tetragonal Mg₂Cd₃Se₅ (I4̄m2, tetragonal) (+1% (001) biaxial strain, out-of-plane dimension fixed) was studied in DFT-PBEsol, where its calculated band gap equals 1.15 eV.

Within rigid-ion Morse (force field), orthorhombic Zn₂ZrO₄ (Imma, orthorhombic) is found to have a modulus of rigidity (Hill average) of 68.14 GPa, a VRH Young's modulus of 179.2 GPa, a Hill-averaged Poisson ratio of 0.315, a longitudinal wave velocity of the polycrystalline aggregate of 6.586 km/s, a speed of sound (shear waves, polycrystal) of 3.426 km/s and a Debye temperature from elastic constants of 503.0 K.

tetragonal LuCoIn₅ (P4/mmm, tetragonal) was studied in DFT-PBEsol, where its mean atomic volume equals 21.0 Å^3/atom.

monoclinic Cu₄Hg₂SiGeS₈ (Pm, monoclinic) (uniaxial [100] strain of +0.5%) was studied in DFT-HSE06, where its lowest zone-center optical phonon frequency (negative if imaginary) equals 36.51 cm-1.

Within rVV10, trigonal PtSnO (P3m1, trigonal) (remark: doubtful: the cell is unstable against strain in DFT) is found to have an elastic stiffness c11 of 120.0 GPa, an elastic stiffness c12 of 101.2 GPa, an elastic stiffness c13 of 46.16 GPa, an elastic stiffness c33 of 70.54 GPa and an elastic stiffness c44 of -25.36 GPa.

Within DFT-PBEsol, orthorhombic In₃Al₂P₄Sb (Imm2, orthorhombic) (uniaxial [100] strain of +0.8%) is found to have a strain energy of 0.449 meV/atom and a uniaxial stress (tension positive) of 0.721 GPa.

Within DFT (LDA), orthorhombic Cd₂Hg₂STe₃ (Pmm2, orthorhombic) is found to have a mean atomic volume of 31.3 Å^3/atom.

tetragonal Mg₅Ni (P4/mmm, tetragonal) was studied in PBEsol+DMFT, where its maximum long-time d-shell magnetic moment in the paramagnetic phase equals 0.045 Bohr magnetons, its max. d-shell μ_inst equals 0.810 Bohr magnetons and its QP mass enhancement equals 1.063.

tetragonal SrHfAu₂ (P4/mmm, tetragonal) (fixed SrHfPd₂ cell) was studied in HISS, where its DOS within ~0.2 eV of EF equals 0.502 states/eV per atom.

orthorhombic TiAg₂ (Cmcm, orthorhombic) (fixed TiCu₂ cell) was studied in DFT-PBEsol, where its DOS within ~0.2 eV of EF equals 0.493 states/eV per atom and its direction-averaged ρλ equals 66.59 10⁻¹⁶ Ω m².

Within DFT-r2SCAN, orthorhombic IrPt₃ (Pmmm, orthorhombic) is found to have a bulk resistivity at room temperature of 16.9 μΩ-cm.

cubic ScCu₄Ga (F4̄3m, cubic) was studied in DFT (LDA), where its heat of formation equals -0.30 eV per atom.

hexagonal Hf₂N₂Se (P6₃/mmc, hexagonal) was studied in PET-OMat-S (machine-learned potential), where its lowest zone-center optical phonon frequency (negative if imaginary) equals 52.13 cm-1.

Within DFT-r2SCAN, tetragonal TaMoRu₄Rh₂ (P4/mmm, tetragonal) is found to have a mean atomic volume of 14.2 Å^3/atom.

CaMnSi2O6 (R-3) was studied in DFT (LDA), where its maximum local spin moment equals 4.560 Bohr magnetons.

Within r2SCAN+D3(BJ), trigonal TiMo₃S₆Te₂ (P3m1, trigonal) (fixed ZrMo₃S₆Te₂ cell) is found to have a DOS within ~0.4 eV of EF of 0.228 states/eV per atom, a spin polarization around the Fermi energy of 8.08 % and a maximum local spin moment of 0.082 Bohr magnetons.